[DD-PBE0 on HSE06 geometries] β-Si₃N₄, Mn_Si, charge 0, spin 3/2, about Cs symmetry, nucleus: Si with 4 N at 1.72 to 1.73 Å, 3.03 Å from the atom with the most spin (remark: the isotropic part lacks core polarization): isotropic part of the ²⁹Si hyperfine tensor = -3.21 MHz, ²⁹Si anisotropic hyperfine parameter b (with A∥ = a + 2b) = -0.71 MHz
[HSE] alpha-quartz SiO2 (space group P3221), P on Si's site next to interstitial F, charge +1, spin 1/2, about C1 symmetry, nucleus: Si with 4 O at 1.62 to 1.88 Å and 1 F at 1.64 Å, 1.88 Å from the atom with the most spin (remark: HSE06, which gave the structure, may spread the hole too far; the isotropic part lacks core polarization): isotropic part of the ²⁹Si hyperfine tensor = 14.8 MHz, ²⁹Si anisotropic hyperfine parameter b (with A∥ = a + 2b) = -0.43 MHz
[HSE] 4H-SiC (space group P63mc), Cl on C's site next to interstitial H, 4H polytype, charge +1, spin 1/2, on the quasi-cubic site of C, about C1 symmetry, nucleus: Si with 4 C at 1.88 to 1.89 Å, 4.88 Å from the atom with the most spin (remark: the isotropic part lacks core polarization): isotropic part of the ²⁹Si hyperfine tensor = -33.3 MHz, ²⁹Si anisotropic hyperfine parameter b (with A∥ = a + 2b) = -1.19 MHz
[HSE] Si, vanadium at an interstitial site, charge +2, spin 3/2, about Td symmetry, nucleus: Si with 4 Si at 2.35 to 2.36 Å, 4.53 Å from the atom with the most spin, mean of 12 alike (remark: the isotropic part lacks core polarization): isotropic part of the ²⁹Si hyperfine tensor = 0.52 MHz, ²⁹Si anisotropic hyperfine parameter b (with A∥ = a + 2b) = 0.15 MHz
[r2SCAN on HSE06 geometries] tetragonal HfSiO₄ (space group I4₁/amd, tetragonal), B_Si, charge +1, spin 1, about C2v symmetry, nucleus: Si with 4 O at 1.62 to 1.63 Å, 3.53 Å from the atom with the most spin, mean of 2 alike (remark: a lower, rearranged state exists; the isotropic part lacks core polarization): isotropic part of the ²⁹Si hyperfine tensor = 0.95 MHz, ²⁹Si anisotropic hyperfine parameter b (with A∥ = a + 2b) = -0.24 MHz
[DD-PBE0 on HSE06 geometries] zinc-blende SiGe, (B_Ge–Hᵢ) defect complex, an ordered alloy, charge -1, spin 1/2, about C3v symmetry, nucleus: Si with 1 B at 2.05 Å and 3 Ge at 2.40 to 2.44 Å, 4.05 Å from the atom with the most spin, mean of 3 alike (remark: this charge is never the stable one; probably depends on the cell's size; the isotropic part lacks core polarization): isotropic part of the ²⁹Si hyperfine tensor = 6.14 MHz, ²⁹Si anisotropic hyperfine parameter b (with A∥ = a + 2b) = -0.52 MHz
[r2SCAN on HSE06 geometries] orthorhombic Si₂N₂O (space group Cmc2₁, orthorhombic), Va_N, charge +2, spin 1/2, about C1 symmetry, nucleus: Si with 1 O at 1.67 Å and 3 N at 1.71 to 1.72 Å, 5.17 Å from the atom with the most spin (remark: this charge is never the stable one; the isotropic part lacks core polarization): isotropic part of the ²⁹Si hyperfine tensor = -10.6 MHz, ²⁹Si anisotropic hyperfine parameter b (with A∥ = a + 2b) = -1.24 MHz